When the Ru(EtCp)2/O3/H2 thermal ALD process for Ru on Ru(10-11) (doses: 10 Pa for 2 s then 100 Pa for 10 s then 100 Pa for 10 s, with 5 s purges) is calculated with a mean-field microkinetic model on rev-vdW-DF2 (worse than guessing on published processes) (remark: this model missed its lab check; the model has no sink for the precursor's carbon, so any that stays limits growth; no sign that the precursor is stable; saturation is unsure, as dense layers rebuild the surface; the precursor may go on decomposing, so the real window may end far lower; the film may be impure), the upper temperature limit of the ALD window (scanned from 50 to 400 °C) is 400 °C. When thermal (non-plasma) ALD of nickel on Ni(111): Ni(Me-amd)2 followed by N2O (doses: 10 Pa for 2 s then 100 Pa for 10 s, with 5 s purges, Me-amd: N,N'-dimethylacetamidinate) is calculated with a mean-field microkinetic model on r2SCAN+rVV10//rev-vdW-DF2 (worse than guessing on published processes) (remark: this model missed its lab check; the model has no sink for the precursor's carbon, so any that stays limits growth; no sign that the precursor is stable), the upper temperature limit of the ALD window (scanned from 50 to 400 °C) is 400 °C. We ran a mean-field microkinetic model on RPBE//rev-vdW-DF2 (worse than guessing on published processes) on Co growth on Co(0001) by thermal ALD, half-cycle A: CoCl2, half-cycle B: SiH4 (doses: 10 Pa for 2 s then 100 Pa for 10 s, with 5 s purges) (remark: this model missed its lab check; growth may be false or begin too cold, as the functionals may put it too far downhill; some by-products' volatility is assumed) and found that its upper temperature limit of the ALD window (scanned from 50 to 400 °C) is 400 °C. We ran a mean-field microkinetic model on optB88-vdW//rev-vdW-DF2 (worse than guessing on published processes) on MoBr4/SiHCl3/H2 thermal ALD of MoSi2 on Mo/Si-terminated tetragonal MoSi2(110) (doses: 10 Pa for 2 s then 100 Pa for 10 s then 100 Pa for 10 s, with 5 s purges) (remark: this model missed its lab check; growth from the precursor alone may be false; some by-products' volatility is assumed; a dose's limit may be the assumed depth at some temperatures; near this end, the outcome rests on a by-product's vapour pressure, which is very unsure) and found that its upper temperature limit of the ALD window (scanned from 50 to 400 °C) is 400 °C. We ran a mean-field microkinetic model on optB88-vdW//rev-vdW-DF2 (worse than guessing on published processes) on Pt(acac)2/O2 thermal ALD of Pt on the Pt(111) substrate with an extra CH3OH step ending each cycle (doses: 10 Pa for 2 s then 100 Pa for 10 s then 100 Pa for 10 s, with 5 s purges, acac: acetylacetonate) (remark: this model missed its lab check; depends on steps whose barriers are unknown; the model has no sink for the precursor's carbon, so any that stays limits growth; no sign that the precursor is stable) and found that its upper temperature limit of the ALD window (scanned from 50 to 400 °C) is 350 °C.